[HSE06 on r2SCAN+rVV10 geometries] polar orthorhombic ZrO₂ (space group 29) with cation-site Sc at 12.5% and compensating O vacancies on 3.12% of the O sublattice, biaxially strained (+2%) (001) film, single Zr₂₈Sc₄O₆₂ SQS, coherent polarization reversal, O-crossing path through Pbcm (cation planes traversed) (remark: not checked against measurements; the polar phase is strongly distorted): ferroelectric switching barrier = 198.4 meV per formula unit
[r²SCAN] wurtzite GaN, complex of a nitrogen self-interstitial and boron at the gallium position, charge +2, Cs symmetry, local vibrational mode: the 9th highest of 11, in a phonon gap (remark: its lab check passed, but had no case like this): harmonic ¹⁴N → ¹⁵N isotope shift for the defect N atom = -3.7 cm-1, isotopic shift Δν in the harmonic approximation (¹⁰B relative to ¹¹B at the B atom of the defect) = 1.6 cm-1
[transition-state theory on RPBE with r2SCAN+rVV10's prefactor] a single V adatom on Al(100) (remark: the same calculation in r2SCAN+rVV10 missed its lab check on barriers; the prefactor is assumed, and may be tenfold off): exchange rate per path with a surface atom at 25 °C = 2e+09 s⁻¹, exchange rate per path with a surface atom at 100 °C = 9.5e+09 s⁻¹, exchange rate per path with a surface atom at 250 °C = 5.5e+10 s⁻¹, exchange rate per path with a surface atom at 400 °C = 1.5e+11 s⁻¹
[r²SCAN] In-Ga-Zn oxide (amorphous, 10:1:1 metal atomic ratio), O atom (bonded to 4 In; 3.36 Å from the defect) at interstitial H (charge +1; as a hydroxyl; nearest metals In at 2.4 Å, In at 2.6 Å, In at 2.7 Å, In at 2.8 Å and In at 3.1 Å) (remark: such values missed their lab check; a learned potential made the glass; the sign means little, as η is near 1): ¹⁷O C_Q = 2.86 MHz, quadrupolar asymmetry = 0.93
[DD-r2SCAN] ZnGaInO₄ (No. 10), complex of antisite zinc on the gallium sublattice and tin at the indium position, cation-ordered structure, In site coordinated by 6 O, average distance 2.19 Å, total magnetic moment 1 μB for q = +1 and 0 μB for q = 0 (remark: the carrier changes its orbital on the way; such barriers missed their lab check, and real ones can be far lower): classical electron capture barrier at charge +1 from the configuration coordinate diagram = 0.65 eV, Marcus electron-capture barrier, q = +1 = 0.89 eV, hole capture barrier from Marcus theory (initial charge state 0) = 0.00 eV
[r2SCAN ΔSCF on r2SCAN+rVV10 geometries] bare Ir(111), Br atom (bonded to Si, and to Ir of the surface; one of 3 alike) of intact adsorbed SiBr4, coverage 0.98 per nm² (remark: not checked against measurements; at best metastable, as a reacted form is lower): Br 3d5/2 binding energy shift relative to Br bonded to Si in gas-phase SiBr₄ (work function of the adsorbate-free surface added) = -2.27 eV, Br 3d5/2 BE shift, initial-state part (adsorbate-free surface WF added, reference: Br bonded to Si in gas-phase SiBr₄) = 0.67 eV, Br 3d5/2 BE shift due to final-state effects, referenced to Br bound to Si in SiBr₄ vapor (WF of the adsorbate-free surface added to the BE) = -2.94 eV
[r²SCAN] Hf-for-Si substitution near the SiO₂/Si₃N₄ interface, distance to interface 2 = 1.3 Å, in a-SiO₂, nearest neighbors 1 × N, 3 × O (remark: one site in one model; shallow levels aren't counted): stable charge state across the a-Si₃N₄ band gap = 0.00 e
[RPBE//rev-vdW-DF2] the reaction SiH4* → SiH3* + H* on Si-terminated IrSi(011) (axes b < a < c) precovered with 4.4 PF3 per nm², 1.57 nm² cell (remark: an adsorbed state may be short-lived; the saddle is mainly another motion than the bond's breaking): E_TS − E(separately adsorbed products) = 0.55 eV